We ran r²SCAN+D3(BJ) on orthorhombic SiSeS [Pbcm, no. 57] (Pbcm order with 67% unlike pairs) and found that its theoretical minimum direct band gap is 2.770 eV. When a sheet of ordered GeSe0.5Te0.5 (-0.75% biaxial strain in its plane) is calculated with vdW-DF-cx, the theoretical minimum direct band gap is 0.877 eV.